Computed values

With binary-encounter-Bethe (BEB) theory on Hartree-Fock orbitals with an ωB97M-V threshold, we obtain for gaseous Co(SiCl3)(CO)4 (name: tetracarbonyl(trichlorosilyl)cobalt) (remark: not checked against measurements; its ionization threshold is unsure; Hartree-Fock's electronic state may differ from DFT's) a k_ion (Maxwellian electrons, k_BT = 2 eV) of 3.7e-16 m³/s, a k_ion (Maxwellian electrons, k_BT = 3 eV) of 3.1e-15 m³/s, a k_ion (Maxwellian electrons, k_BT = 5 eV) of 2.2e-14 m³/s and a k_ion (Maxwellian electrons, k_BT = 10 eV) of 1.3e-13 m³/s.
With PBEsol + Landauer transport, we obtain for the asymmetric 25° grain boundary (-2 2 0 5)/(-1 1 0 1) in hcp Ru (remark: the same calculation in r2SCAN missed its lab check) an areal resistance of 0.645 fΩ m², a mean electron reflectance with the (-2 2 0 5) grain as the incident side of 53.5 %, a mean electron reflectance with the (-1 1 0 1) grain as the incident side of 50.3 % and a Landauer conductance per unit cross-sectional area of 0.8046 ×10¹⁵ S/m².
With HSE06, we obtain for H interstitial near the amorphous HfO2/amorphous SiO2 interface (4.0 Å into the amorphous HfO2 from interface 2, bonded to 1 O at charge +1, bonded to 3 Hf at charge -1) (remark: one site in one model; the H stays a proton, with its electrons on the stack's own atoms; this method missed its lab check) a one third of the trace of the 177Hf hyperfine tensor A, atom with the most spin, charge state 0 of 71.4 MHz.
Calculations on cleavage of chlorine from surface-bound SiH3Cl, with SiH3 and Cl both staying adsorbed, on NbSi2(10-12) terminated by silicon with rev-vdW-DF2 yield a d(Si–Cl) at the transition state for the bond being cleaved of 2.53 Å, an abs(ν_imag) at the TS, rigid slab of 115 cm-1, a net QTAIM charge on the adsorbate in the transition state of -0.86 e and a ZPE(TS) − ZPE(reactant state) of -0.02 eV.
Calculations on slip by 1/2[1-10] on (111) in Al3Sc [Pm-3m] (between atomic planes 2.34 Å apart, under 2% tensile biaxial strain in the plane) with PBEsol on r²SCAN geometries (remark: not checked against measurements) yield a γ_us (normal and lateral relaxation) of 664 mJ/m².
With r²SCAN ΔSCF, we obtain for Si-site As adjacent to O-site N (AsSi–NO) in alpha-quartz SiO2 (charge 0, atom: N with 1 As at 1.66 Å and 1 Si at 1.67 Å, part of the defect) (remark: such values missed their lab check) a N 1s core-level binding energy shift relative to substitutional N on the O site in charge state -1 of 2.92 eV, an initial-state contribution to the N 1s core-level shift relative to substitutional N on the O site in charge state -1 of 3.13 eV and a final-state contribution to the N 1s core-level shift relative to N on the O site in charge state -1 of -0.21 eV.
Calculations on the gas-phase dissociation MgH(OH)⁺ (rearranged) → MgH⁺ + OH with ωB97M-V//ωB97X-D3(BJ) (remark: not checked against measurements) yield a 0 K dissociation energy of 4.31 eV.
With r²SCAN+rVV10, we obtain for the reaction B-N + NH3 → B-NH2 + H-N of one molecule with one B-N bond in amorphous sp²-bonded BN (at one 1.47 Å bond picked as typical, with the attacked B bonded to 3 N, and the leaving N to 3 B at angles of 110° and 122° to the bond, at the transition state) (remark: the glass is a bond-switching model; the attacked bond doesn't fully break) a Bader charge on the attacked B atom of 2.28 e, a Bader charge on the leaving N atom of -2.10 e, a Bader effective charge of the N atom originating from the molecule of -1.42 e and an atoms-in-molecules (AIM) net charge of the transferred hydrogen of 0.50 e.
Calculations on one impact of a neutral 4 eV Xe atom on clean Pt(111) (incident at 45° from the normal, on a line that passes 1.37 Å from Pt at the top and 0.74 Å from Pt at the top, slab at 0 K, depths below the host's highest atom, negative above it) with r²SCAN molecular dynamics (remark: one trajectory, not a mean) yield a ΔE_pot(t = 142.3 fs) of 1.63 eV, a ΔE_pot(t = 172.3 fs) of 1.02 eV, a ΔE_pot(t = 244.3 fs) of 0.86 eV, a ΔE_pot(t = 280.3 fs) of 0.78 eV, a ΔE_pot(t = 316.3 fs) of 0.62 eV and a ΔE_pot(t = 388.3 fs) of 0.60 eV.
Calculations on AlMe2Cl adsorbed on hydroxylated α-Al2O3(1-102), with 4.1 terminal OH and 4.1 bridging OH per nm² (coverage 0.82 per nm², intact) with r²SCAN+rVV10 yield a min. d(Cl–Al), adsorbate Cl to surface Al of 2.42 Å, a min. d(Al–O), adsorbate Al to surface O of 1.85 Å, a shortest H···Cl hydrogen-bond distance (surface O-H donor) of 2.44 Å, a largest Al-Cl bond length change upon adsorption of 0.166 Å and a largest Al-C bond length change upon adsorption of 0.016 Å.
With RPBE//rev-vdW-DF2, we obtain for the step Al(N(CH3)3)* → Al* + N(CH3)3* on the (110) face of RhAl, Al/Rh-terminated an activation energy from the adsorbed reactant of 1.06 eV.
Calculations on an O vacancy with added 2 Cl near the interface of amorphous Al2O3 on amorphous InGaZnO4 (0.2 Å into the amorphous InGaZnO4 from interface 1) with HSE06 (remark: one site in one model; not checked against measurements) yield a −ΔE for the capture of 2 free Cl atoms, with q = +1 before and after capture of 3.30 eV and a −ΔE for the capture of 2 free Cl atoms, with q = 0 before and after capture of 4.36 eV.
Calculations on an O atom (bonded to 1 In and 2 Ga; 3.59 Å from the defect) at interstitial H (charge -1; as H on metal; nearest metals Zn at 1.7 Å, Ga at 1.7 Å, Zn at 2.9 Å, Zn at 3.0 Å and In at 3.3 Å) in amorphous In-Ga-Zn-O (In:Ga:Zn = 1:1:2) with HSE06 on r²SCAN geometries (remark: such values missed their lab check; a learned potential made the glass; usually not the lowest form at this charge; includes a lasting rearrangement of the glass; the sign means little, as η is near 1) yield a ¹⁷O NMR quadrupolar coupling parameter C_Q of 4.04 MHz.
With r²SCAN+rVV10, we obtain for cubic (zinc blende) AlN with 8.33% cation substitution by Hf and 8.33% anion substitution by C (stress-free, one quasi-random Al44Hf4C4N44 cell) (remark: not checked against measurements) a lattice constant a of 4.428 Å.
With r²SCAN+rVV10, we obtain for a gain peak (mostly the antisymmetric C-H stretch of CH3 bonded to Si) in the infrared difference spectrum (after less before, reacting groups only, field normal to the surface, 20 cm-1 line width) of the step SiH3CH3(g) → SiH2CH3* + H* (at an adatom and the nearest rest atom (bare Si and bare Si)) on clean Si(111)-2×2 with adatoms (1.5 nm² cell) (remark: the product may have lower forms) a band position (harmonic approximation) of 3105 cm-1.
Calculations on BuSH adsorbed on bare Cu2O(111) (coverage 0.81 per nm², intact) with r²SCAN+rVV10 yield an adsorbate charge state from Bader charge analysis (net charge, electron gain negative) of 0.14 e and a vacuum level shift upon adsorption of -0.83 eV.
Calculations on the gas-phase dissociative ionization e⁻ + Pd(PMe3) → Pd + PMe3⁺ + 2 e⁻ with CCSD(T)//ωB97X-D3(BJ) (remark: not checked against measurements) yield a reaction threshold energy from thermochemistry at 0 K of 10.01 eV.
With LAK on r²SCAN geometries, we obtain for an In atom (bonded to 5 O; to 4 O without the defect; 2.85 Å from the defect) at interstitial H (charge -1; as a hydroxyl; nearest metals Ga at 2.4 Å, In at 2.5 Å, Zn at 2.5 Å, In at 2.8 Å and In at 2.8 Å) in amorphous phase of InGaZnO4 (270 K/ps quench) (remark: such values missed their lab check, which had only other elements; a learned potential made the glass; metals trap two of the electrons, and in HSE06 such forms are almost never as stable as charge +1; includes a lasting rearrangement of the glass) a ¹¹⁵In C_Q of -95 MHz.
With PBEsol ΔSCF on r²SCAN geometries, we obtain for a Ti atom (bonded to 5 N at 2.03 to 2.14 Å; 2.1 Å from the defect's centre; in the electrode's outer plane) at an O vacancy (2.0 Å into the amorphous HfO2 from the electrode's outer plane) in a stack of TiN(001)/a-HfO2/TiN(001) stack (remark: atoms' shifts narrowly missed their lab check; one small model of the interface; the stack has a lower, rebuilt form) a Ti 2p CLS vs. the same atom with the defect absent of -0.49 eV, an initial-state contribution to the Ti 2p core-level shift relative to the same atom without the defect of -0.60 eV and a Ti 2p chemical shift due to final-state effects, relative to the same atom in the defect-free system of 0.11 eV.
Calculations on tetragonal (P42/nmc) HfO2:Mg with Mg at a cation-site fraction of 6.25% and compensating V_O at an O-site fraction of 3.12% (stress-free, one quasi-random Hf30Mg2O62 cell) with HSE06 (remark: not checked against measurements; the tetragonal cell is distorted, and is tetragonal only on average) yield a shortest edge length of the pseudo-cubic unit cell of 5.074 Å, an intermediate edge length of the pseudocubic cell of 5.074 Å and a longest pseudocubic axis of 5.150 Å.
With CCSD(T)//ωB97X-D3(BJ), we obtain for the reaction GaCl3(NH3)(g) + e⁻ → GaCl2(NH3)⁺(g) + Cl⁻(g) + e⁻ (remark: not checked against measurements) a reaction threshold energy from thermochemistry at 0 K of 7.63 eV.
Calculations on the reaction O-H* + MoCl5 → O-MoCl4* + HCl at a full inhibitor layer of butylphosphonic acid (bound by BuPO3H2 + OH* → PC4H10O3* + H2O; 3.3 per nm²) on a-HfO2 (6.7 OH/nm²) (1.19 nm² cell) with r²SCAN+rVV10 (remark: not checked against measurements; one patch of a glass that a learned potential made; the separated products may be too high) yield an energy of the separated products relative to the separated reactants of -0.80 eV.
With r²SCAN+rVV10, we obtain for methoxo(methyl)bis(methylcyclopentadienyl)hafnium adsorbed on a full inhibitor layer of acetylacetone (enol) (bound by Hacac → C5H7O2* + ½ H2; 2.7 per nm²), less one molecule per cell, on clean Cu(111) (1.48 nm² cell) a closest approach of the molecule's C to any surface Cu atom of 2.85 Å, a z-position of the precursor Hf relative to the top heavy atom of the undisturbed layer of 1.5 Å and a Q_Bader(adsorbate) of -0.02 e.
Calculations on the 180° DW on (010) in o-ZrO2 (Pca21) (with the tetragonal pattern reversed and the polar layers in register, which is locally Pbca, at +1% biaxial strain across the polar axis) with r²SCAN+rVV10 (remark: not checked against measurements) yield a σ_DW of -1 mJ/m², a coherent domain-wall motion barrier per step, with O kept in its cation tetrahedron of 534.6 mJ/m², a 0 K critical field E_c for uniform domain wall translation without oxygen leaving its cation tetrahedron of 33 MV/cm, a ΔP across the wall (O staying in its cation tetrahedron) of 99.8 μC cm⁻² and a dilatation normal to the domain wall of -4 pm.